DFT results

With r2SCAN+rVV10 on r2SCAN geometries, we obtain for cleavage on the (111) plane of TaC [Fm-3m] (with a stepped cut in a cell of 6.31 × 6.31 Å at 60°) (remark: not checked against measurements) a relaxed cleavage energy (sum over both faces, most stable structure found in r2SCAN) of 7.14 J/m².
With transition-state theory with Eckart tunneling on ωB97M-V//ωB97X-D3(BJ), we obtain for the gas-phase oxidative addition Mo(C6H6)(CO)2 + NH3 → MoH(C6H6)(NH2)(CO)2 (remark: this method missed its lab check on rates; may be far slower at low pressure; the pair may be trapped as a complex) a log₁₀[k∞(100 °C)/(cm³ molec⁻¹ s⁻¹)] of -19.8, a log₁₀[k∞(200 °C)/(cm³ molec⁻¹ s⁻¹)] of -18.4, a log₁₀[k∞(300 °C)/(cm³ molec⁻¹ s⁻¹)] of -17.5 and a log₁₀[k∞(400 °C)/(cm³ molec⁻¹ s⁻¹)] of -16.7.
With rev-vdW-DF2, we obtain for BCl adsorbed on Ru(0001) precovered with 23.6 B per nm² (1.02 nm² cell) (remark: the surface itself rearranges; the layer has a lower arrangement that the search missed; the search may have missed a lower arrangement of the layer) a shortest boron-boron bond from adsorbate to surface of 1.68 angstrom and a B–Cl bond length in the adsorbate of 1.77 angstrom.
With r2SCAN+rVV10, we obtain for the reaction [C6H6N]* + Hf(NMe2)4 → NMe2* + [C6H6N]Hf(NMe2)3 (Hf(NMe2)4 = tetrakis(dimethylamido)hafnium) at a full inhibitor layer of aniline (bound by aniline + OH* → C6H6N* + H2O; 4.3 per nm²), less one molecule per cell, on amorphous InGaZnO4 with 6.9 OH per 100 Å² of surface (1.16 nm² cell) (remark: may be too low, as electrons probably enter the slab's coarsely sampled conduction band; one patch of a glass that a learned potential made; the slab has a lower form) a shorter reacting Hf-N distance at the transition state of 2.42 angstrom, a reacting Hf-N distance at the transition state (longer of two) of 2.60 angstrom, a shorter reacting N-Zn distance at the transition state of 2.05 angstrom and a reacting N-Zn distance at the transition state (longer of two) of 4.29 angstrom.
With PBEsol on r2SCAN geometries, we obtain for an excess Mg atom in non-crystalline TiO2 (Fermi level at mid-gap) (remark: not checked against measurements; a learned potential made the glass) a most stable charge state of 2 e.
With transition-state theory on r2SCAN+rVV10, we obtain for the reaction RuO4 → RuO4* (in which the surface's Si-N bond parts) at a full inhibitor layer of HCOOH (bound by HCOOH + NH2* → CHO2* + NH3; 4.3 per nm²) on amorphous Si3N4 with 4.3 NH2 and 4.3 NH per nm² (1.16 nm² cell, gas at 10 Pa) (remark: not checked against measurements; from a constrained structure, not a true saddle; its edge-sharing tetrahedra may be unusually reactive; one patch of a glass that a learned potential made; other bonds change too; the final products' energy is unknown; the slab has a lower form; with estimated vibrations) a log10 of the net rate per site in s⁻¹ at 150 °C, ignoring competing reactions of -35.8, a log10 of the net rate per site in s⁻¹ at 250 °C, ignoring competing reactions of -28.8 and a log10 of the net rate per site in s⁻¹ at 350 °C, ignoring competing reactions of -24.0.
With LAK on r2SCAN geometries, we obtain for Ta-doped SnO2 (P42/mnm, 4.17% of Sn sites substituted, 1.1×10²¹ cm⁻³) (periodic array of neutral dopants, at the undoped r2SCAN lattice, no spin-orbit coupling) (remark: the same calculation in HSE06 missed its lab check) a shift of the absorption onset to higher energy on filling the rigid bands of the undoped host with as many electrons of 1.445 eV, a m*_opt (undoped host, rigid bands, same electron concentration) of 0.408 m0 and an unscreened free-carrier plasma energy from rigid filling of the undoped host's conduction bands to the same electron concentration of 1.97 eV.
With HSE06 ΔSCF on r2SCAN+rVV10 geometries, we obtain for an O atom (in CO2; bonded to C) of reacted CO2 (turned into C2H3O2 (with CH3 from the slab, on Si)) on α-cristobalite SiO2(101) surface with 4.9 Si-CH3 groups per nm² (coverage 0.61 per nm²) (remark: not checked against measurements; other products may be lower) an O 1s binding energy minus that of O bonded to C in gaseous CO2 of -4.41 eV.
With DD-r2SCAN, we obtain for Sr on Ga's site in wurtzite GaN [P63mc] (in its lowest form at each charge) (remark: not checked against measurements) an ε(+/0) − Ev of 0.55 eV, a pressure coefficient of ε(+1/0) − EV of -5 meV/GPa and a pressure coefficient of the depth of the (+1/0) charge transition level below the conduction band edge of 43 meV/GPa.
Calculations on Si incorporated on the B sublattice neighboring a vacancy on the N sublattice (Si_B–V_N) in zinc-blende boron nitride (charge -2, atom: Si with 3 B at 1.94 Å and 3 N at 2.04 Å, part of the defect) with DFT-r2SCAN yield a ground-state Bader charge of Si of 2.63 e.
Calculations on the gas-phase ion-pair process e⁻ + H2SO4 → SO2(OH)⁺ + OH⁻ + e⁻ (parent molecule: sulfuric acid) with CCSD(T)//ωB97X-D3(BJ) (remark: not checked against measurements) yield a thermochemical threshold at 0 K of 11.62 eV.
With r2SCAN+rVV10, we obtain for the band of the umbrella of CH3 bonded to Si (3 modes per cell) at the reacting site after the step Si-H* + SiMe3(NMe2) → Si-SiMe3* + HNMe2 on 4H-SiC(0001), with one H on each top Si atom (1.0 nm² cell) (remark: not checked against measurements; the product may have lower forms) an absolute IR intensity A per cell (E-field perpendicular to the surface) of 7.7 km/mol.
With DFT-PBEsol, we obtain for O incorporated on the N sublattice neighboring a vacancy on the N sublattice (O_N–V_N) in B1 zirconium(III) nitride (in the lowest form on its migration path) (remark: a rival form or path lies close; not checked against measurements) a lowest principal value of the force dipole tensor (positive when it dilates the crystal) of 0.0 eV, a median of the three elastic dipole tensor eigenvalues (positive when the crystal tends to expand) of 0.5 eV and a largest principal value of the elastic dipole tensor (positive for lattice expansion) of 0.7 eV.
Calculations on the reaction MoOCl4 → MoOCl3* + Cl* on amorphous Al2O3 with 7.2 F per nm² (1.11 nm² cell) with ωB97M-V//r2SCAN+rVV10 (remark: r2SCAN+rVV10 missed its lab check on barriers; includes a rearrangement of the surface; one patch of a glass that a learned potential made; the slab has a lower form) yield a reaction barrier from the adsorbed state of 0.53 eV.
With a collision-limit estimate on ωB97M(2)//PBE0-D3(BJ), we obtain for the gas-phase reaction InH2(NiPr2) → InH2 + NiPr2 (remark: not checked against measurements) a log₁₀ of the upper-bound high-pressure-limit rate coefficient in s⁻¹ at 200 °C of -11.0, a log₁₀ of the upper-bound high-pressure-limit rate coefficient in s⁻¹ at 300 °C of -5.8 and a log₁₀ of the upper-bound high-pressure-limit rate coefficient in s⁻¹ at 400 °C of -2.2.
With DFT-r2SCAN, we obtain for polar orthorhombic (Pca21) ZrO2 with Y on 6.25% of the cation sites and compensating vacancies on 1.56% of the O sites, with the dopants filling adjacent cation planes in turn, normal to the polar phase's c axis (stress-free, Zr30Y2O63 cell, uniform polarization reversal through the tetragonal structure) a Ps along c (ΔP/2) of 43.3 μC/cm2.
With ωB97M-V/SMD//B3LYP-D4, we obtain for the second transition state in the aqueous cleavage of the Si-N bond of Si(NH2)2-NH in the ring Si(NH2)2NH(SiH2NH)2 (a cluster model of silicon nitride) by HF2⁻ (3 further explicit waters, etchant at 1 mol/L, associative path; at this point: H transfer) a Wiberg bond index of the Si–N bond to the leaving group of 0.50, an intrinsic atomic orbital (IAO) charge on the Si center of 1.76 e and an IAO-derived partial atomic charge on the N being displaced of -1.05 e.
Calculations on tetragonal (P42/nmc) HfO2 with Y on 3.12% of the cation sites, Gd on 3.12% of the cation sites and compensating vacancies on 1.56% of the O sites (stress-free, one quasi-random Hf30YGdO63 cell) with r2SCAN+rVV10 (remark: this method missed its lab check; functionals disagree widely) yield an average clamped static dielectric constant of 63.1, a lowest principal static dielectric constant at constant strain of 20.2, a middle eigenvalue of the static dielectric tensor at fixed strain of 74.3 and a highest principal static relative permittivity at constant strain of 94.9.
With ωB97M-V//ωB97X-D3(BJ), we obtain for the gas-phase dissociative electron attachment e⁻ + RhCp(OH2) → RhCp⁻ + H2O (remark: not checked against measurements) a thermochemical threshold at 0 K of 0.03 eV.
Calculations on the ligand transfer F* + SiCl2(CH3)2 → Cl* + SiFCl(CH3)2, which hands Cl to a top Al atom (originally bonded to 5 F) on alpha-AlF3 (01-12), 5-fold coordinated site (1.92 nm² cell) with RPBE//r2SCAN+rVV10 (remark: r2SCAN+rVV10 missed its lab check on barriers; the ligand ends on another atom) yield an Ea,overall (largest rise from any state to a later one, incl. desorption) of 0.64 eV.
With ωB97M-V//r2SCAN+rVV10, we obtain for Hf(OtBu)4 adsorbed on hydroxylated monoclinic HfO2(-111), with 2.3 terminal OH and 2.3 bridging OH per nm² (coverage 0.57 per nm², intact) (remark: not checked against measurements) an adsorption energy (negative if bound) of -3.48 eV.
Calculations on an O atom (bonded to 1 In, 1 Ga and 2 Zn; 3.67 Å from the defect) at an O vacancy (charge +2; the missing O was bonded to 2 Ga and 1 Zn; nearest metals Ga at 1.8 Å, Zn at 2.0 Å, Ga at 2.7 Å, Zn at 3.0 Å and Zn at 3.5 Å) in amorphous In-Ga-Zn oxide (In:Ga:Zn = 1:3:6) with DFT-r2SCAN (remark: such values missed their lab check; a learned potential made the glass; includes a lasting rearrangement of the glass) yield a ¹⁷O C_Q of 2.19 MHz and an asymmetry parameter of the nuclear quadrupole interaction of 0.55.
With harmonic transition-state theory on RPBE//rev-vdW-DF2, we obtain for *BHCl → *BH + *Cl over Rh(211) a log10 of the forward rate coefficient in s⁻¹ at 200 °C of 10.3, a log10 of the forward rate coefficient in s⁻¹ at 300 °C of 10.7, a log10 of the forward rate coefficient in s⁻¹ at 400 °C of 11.0 and a 300 °C reverse rate constant per site at unit coverages, log10(k/s⁻¹) of 2.9.
Calculations on bis(ethylcyclopentadienyl)ruthenium adsorbed on a full inhibitor layer of HCOOH (bound by HCOOH → CHO2* + ½ H2; 5.6 per nm²) on clean TiN(100) (1.78 nm² cell) with rev-vdW-DF2//r2SCAN+rVV10 (remark: not checked against measurements) yield a ΔE_ads for the molecularly adsorbed state (negative = stable) of -0.71 eV.
With r2SCAN with semicore states, we obtain for an In atom (bonded to 4 O at 2.02 to 2.08 Å) in amorphous oxide with a metal composition of In:Ga:Zn = 1:3:2 (defect-free, quenched sample 7) (remark: such values missed their lab check, which had only other elements; a learned potential made the glass) a C_Q (e²qQ/h) of ¹¹⁵In of 117 MHz.
With HSE06 on r2SCAN geometries, we obtain for an O atom (bonded to 3 In and 1 Ga; 2.95 Å from the defect) at interstitial H (charge -1; as a hydroxyl; nearest metals In at 2.6 Å, Ga at 2.6 Å, In at 2.8 Å, In at 2.8 Å and In at 3.1 Å) in amorphous InGaO_x (In/Ga = 3/1) (remark: such values missed their lab check; a learned potential made the glass; it may ionize in a larger cell; metals trap two of the electrons, and in HSE06 such forms are almost never as stable as charge +1; includes a lasting rearrangement of the glass) a ¹⁷O C_Q of 1.09 MHz.
With PBEsol ΔSCF on HSE06 geometries, we obtain for an O atom (bonded to 2 Si at 1.62 to 1.65 Å with an angle of 150°; 3.5 Å from the defect's centre; 0.1 Å into the amorphous SiO2 from the interface) at a Si dangling bond (backed by three Si, a centre of the Pb family) (charge 0; spin moment 1 μB; 1.2 Å into the Si from the interface) in a stack of SiO2 on Si(110) (model 2) (remark: atoms' shifts narrowly missed their lab check; one small model of the interface; the mean of any spin-split line) an O 1s core-level shift relative to the same atom in the defect-free structure of -0.01 eV.
With harmonic transition-state theory on r2SCAN+rVV10//rev-vdW-DF2, we obtain for *MoHI3 → *MoI3 + *H over Mo(110) (remark: the same calculation in rev-vdW-DF2 missed its lab check on barriers; a bond is so stretched that an adsorbate may be little more than its pieces) a 300 °C reverse rate constant per site at unit coverages, log10(k/s⁻¹) of 9.4.
Calculations on the reaction Si (second layer) + Ge (top layer) → Si (top layer) + Ge (second layer) (direct exchange between the top two layers; the two bonded atoms swap places directly, with no adatom or vacancy to help) on hydrogen-passivated germanium (001) surface with 2×1 periodicity (2.56 nm² cell) with transition-state theory on HSE06-D3(BJ)//r2SCAN+rVV10 (remark: not checked against measurements) yield a log10 of the rate constant in s⁻¹ at 300 °C of -13.6, a log10 of the rate constant in s⁻¹ at 400 °C of -9.4 and a log10 of the rate constant in s⁻¹ at 500 °C of -6.3.
Calculations on H3O⁺-assisted hydrolytic B–F bond scission in aqueous [B(OH)2F–F]⁻ (3 further explicit waters, etchant at 1 mol/L, dissociative path) with ωB97M-V/SMD//B3LYP-D4 (remark: this method missed its lab check) yield a relative electronic energy of the pre-reactive complex (separated reactants set to zero) of -65.9 kJ/mol, an electronic energy of the first transition state relative to the separated reactants (B-F breaks and H transfer) of -16.1 kJ/mol, an electronic energy of the intermediate relative to the separated reactants (with the bond broken and nothing in its place) of -34.8 kJ/mol, a ΔEel(TS2, B–O formation) vs. separated reactants of -18.0 kJ/mol and an Eel(product complex) − Eel(separated reactants) of -39.1 kJ/mol.
Calculations on the reaction Si2H6(g) + H* → Si2H5* + H2(g) (exchange with a surface group; the molecule's Si atom gives one of its own H atoms to the leaving group, and takes the surface's) at a surface Si atom at a step's edge on H-covered Si(001)-2×1 with unrebonded SB steps (4.73 nm² cell) with ωB97M-V//r2SCAN+rVV10 (remark: not checked against measurements) yield an energy barrier measured from the adsorbed state of 2.22 eV, a TS energy vs. separated reactants of 1.80 eV, a ΔE‡_rev (adsorbed products) of 1.97 eV and an Ea,overall incl. desorption (largest energy increase from any state to a later one) of 2.22 eV.
Calculations on CH3 adsorbed on Ir(211) (1.09 nm² cell) with optB88-vdW//rev-vdW-DF2 yield a mean adsorption energy per adsorbate at 10.1 per nm² (negative values mean binding) of -2.04 eV and a mean adsorption energy per adsorbate at 11.0 per nm² (negative values mean binding) of -1.90 eV.